{"compound": "MoV2O8", "space_group": "Cmm2", "system": "+2% biaxial strain in the (001) plane", "method": "DFT-LDA", "E_strain [meV atom⁻¹]": 12.59, "average in-plane stress (tensile positive) [GPa]": 8.293}
{"compound": "CaZrPbO5", "space_group": "P-1", "method": "r2SCAN meta-GGA", "low-frequency dielectric constant": 31.0}